First-principles data

| crystal | symmetry | system | theory | remark | result |
|---|---|---|---|---|---|
| HfO2 | Pca21 | Sc on Hf's site next to Ti on Hf's site, charge 0, spin 1/2, about C1 symmetry, nucleus: Hf with 7 O at 2.02 to 2.30 Å, 2.3 Å from the atom with the most spin | HSE06 | a lower, rearranged state exists; the electron may be partly the host's own | spin-up minus spin-down electron count in the atom's Voronoi cell -0.010 electrons; integrated p spin density inside the atomic PAW sphere -0.001 electrons; integrated d spin density inside the atomic PAW sphere -0.010 electrons |
| tetragonal SrTiO3 | I4/mcm | Mn on Ti's site, charge -1, spin 2, about C1 symmetry, nucleus: Ti with 6 O at 1.83 to 2.04 Å, 3.91 Å from the atom with the most spin | PBEsol on HSE06 geometries | some of the distortion may be the host's own | spin-up minus spin-down electron count in the atom's Voronoi cell 0.036 electrons |
| zincblende GaAs | F-43m | complex formed by arsenic on the gallium site and gallium on the arsenic site (AsGa–GaAs), charge -1, spin 1/2, about C3v symmetry, nucleus: Ga with 4 As at 2.45 to 2.46 Å, 9.32 Å from the atom with the most spin | PBEsol on HSE06 geometries | this charge is never the stable one | spin-up minus spin-down electron count in the atom's Voronoi cell 0.003 electrons |
| 4H-SiC | P6_3mc | vanadium substituting for silicon, 4H polytype, charge -1, spin 1, on the quasi-cubic site of Si, about C3v symmetry, nucleus: V with 4 C at 2.02 to 2.06 Å, part of the defect and with the most spin | r2SCAN on HSE06 geometries | - | spin-up minus spin-down electron count in the atom's Voronoi cell 1.814 electrons |
| monoclinic ZrO2 | P21/c | Ru on Zr's site, charge 0, spin 1, about C1 symmetry, nucleus: Zr with 7 O at 2.05 to 2.26 Å, 3.17 Å from the atom with the most spin | DD-PBE0 on HSE06 geometries | - | spin-up minus spin-down electron count in the atom's Voronoi cell 0.002 electrons |
| ordered Hf0.5Zr0.5O2 | Pc | complex formed by aluminum substituting for hafnium and tungsten substituting for hafnium (AlHf–WHf), polar orthorhombic phase, Hf and Zr in alternate (001) planes, charge -2, spin 3/2, about C1 symmetry, nucleus: Hf with 7 O at 2.03 to 2.27 Å, 3.41 Å from the atom with the most spin | r2SCAN on HSE06 geometries | - | spin-up minus spin-down electron count in the atom's Voronoi cell 0.009 electrons |
| wurtzite GaN | - | complex formed by cadmium substituting for gallium and manganese substituting for gallium (CdGa–MnGa), charge +1, spin 1, about Cs symmetry, nucleus: Mn with 4 N at 1.74 to 1.83 Å, part of the defect and with the most spin | PBEsol on HSE06 geometries | - | spin-up minus spin-down electron count in the atom's Voronoi cell 1.758 electrons |
| zinc-blende SiGe | F-43m | Sn on Ge's site next to a vacancy of Si, an ordered alloy, charge 0, spin 1, about C3v symmetry, nucleus: Ge with 4 Si at 2.39 to 2.41 Å, 4.01 Å from the atom with the most spin, mean of 6 alike | HSE06 | the ground state is unsure; probably depends on the cell's size | spin-up minus spin-down electron count in the atom's Voronoi cell 0.029 electrons; atomic s spin population ρs (PAW sphere) 0.002 electrons; integrated p spin density inside the atomic PAW sphere 0.017 electrons; integrated d spin density inside the atomic PAW sphere 0.001 electrons |
| bixbyite In2O3 | Ia-3 | rhodium substituting for indium (RhIn), charge +1, spin 1/2, on the In site with 6 O at a mean 2.18 Å, about Ci symmetry, nucleus: In with 6 O at 2.11 to 2.29 Å, 3.34 Å from the atom with the most spin, mean of 2 alike | DD-PBE0 on HSE06 geometries | - | spin-up minus spin-down electron count in the atom's Voronoi cell 0.008 electrons |
| α-Al2O3 | - | complex formed by hafnium substituting for aluminum and lanthanum substituting for aluminum (HfAl–LaAl), charge 0, spin 1/2, about C3 symmetry, nucleus: La with 9 O at 2.16 to 2.98 Å, part of the defect, 3.0 Å from the atom with the most spin | r2SCAN on HSE06 geometries | - | spin-up minus spin-down electron count in the atom's Voronoi cell 0.170 electrons |
| MgO | Fm-3m | Ag on Mg's site, charge +2, spin 1/2, about D4h symmetry, nucleus: Mg with 6 O at 2.05 to 2.17 Å, 3.03 Å from the atom with the most spin, mean of 8 alike | r2SCAN on HSE06 geometries | - | spin-up minus spin-down electron count in the atom's Voronoi cell -0.002 electrons |
| zincblende InP | - | gold substituting for indium (AuIn), charge +1, spin 3/2, about Td symmetry, nucleus: P with 4 In at 2.56 Å, 10.54 Å from the atom with the most spin, mean of 12 alike | DD-PBE0 on HSE06 geometries | the ground state is unsure | spin-up minus spin-down electron count in the atom's Voronoi cell 0.011 electrons |
| diamond cubic Si | - | complex formed by substitutional selenium and substitutional tin (SeSi–SnSi), charge +1, spin 1/2, about C3v symmetry, nucleus: Si with 4 Si at 2.35 to 2.36 Å, 3.87 Å from the atom with the most spin, mean of 3 alike | DD-PBE0 on HSE06 geometries | probably depends on the cell's size | spin-up minus spin-down electron count in the atom's Voronoi cell 0.007 electrons |
| C-type Y2O3 | - | complex formed by zirconium substituting for yttrium and hydrogen at an interstitial site (Zr_Y–H_i), charge -1, spin 1/2, on the Y site with 6 O at a mean 2.28 Å, about C1 symmetry, nucleus: Y with 6 O at 2.25 to 2.35 Å, 3.78 Å from the atom with the most spin | r2SCAN on HSE06 geometries | - | spin-up minus spin-down electron count in the atom's Voronoi cell 0.065 electrons |
| β-Si3N4 | - | mercury substituting for silicon (HgSi), charge 0, spin 1, about Cs symmetry, nucleus: Si with 4 N at 1.71 to 1.74 Å, 4.19 Å from the atom with the most spin, mean of 2 alike | r2SCAN on HSE06 geometries | - | spin-up minus spin-down electron count in the atom's Voronoi cell -0.002 electrons |
| Ge-I | - | substitutional cadmium (CdGe), at the measured lattice, charge 0, spin 1, about C3v symmetry, nucleus: Ge with 4 Ge at 2.45 to 2.46 Å, 3.94 Å from the atom with the most spin, mean of 6 alike | DD-PBE0 on HSE06 geometries | probably depends on the cell's size; sensitive to the k-mesh | spin-up minus spin-down electron count in the atom's Voronoi cell 0.030 electrons |
| hexagonal La2O3 | - | complex formed by yttrium substituting for lanthanum and zirconium substituting for lanthanum (YLa–ZrLa), charge 0, spin 1/2, about Cs symmetry, nucleus: La with 7 O at 2.39 to 2.79 Å, 3.5 Å from the atom with the most spin, mean of 2 alike | r2SCAN on HSE06 geometries | this charge is never the stable one | spin-up minus spin-down electron count in the atom's Voronoi cell 0.071 electrons |
| rutile SnO2 | P42/mnm | N on O's site next to Sb on Sn's site, charge +1, spin 1/2, about Cs symmetry, nucleus: Sn with 6 O at 2.05 to 2.09 Å, 4.71 Å from the atom with the most spin | HSE06 | - | spin-up minus spin-down electron count in the atom's Voronoi cell -0.001 electrons |
| cubic GaP | - | mercury substituting for gallium (HgGa), charge 0, spin 1/2, about Cs symmetry, nucleus: P with 4 Ga at 2.36 to 2.37 Å, 3.76 Å from the atom with the most spin, mean of 2 alike | DD-PBE0 on HSE06 geometries | probably depends on the cell's size; sensitive to the k-mesh | spin-up minus spin-down electron count in the atom's Voronoi cell 0.038 electrons |
| zircon (ZrSiO4) | - | complex formed by nitrogen substituting for oxygen and an oxygen-site vacancy (NO–VO), charge +2, spin 1/2, about Cs symmetry, nucleus: Si with 3 O at 1.63 Å and 1 N at 1.77 Å, 1.77 Å from the atom with the most spin | HSE06 | - | spin-up minus spin-down electron count in the atom's Voronoi cell 0.013 electrons; atomic s spin population ρs (PAW sphere) -0.004 electrons; integrated p spin density inside the atomic PAW sphere -0.004 electrons; integrated d spin density inside the atomic PAW sphere 0.007 electrons |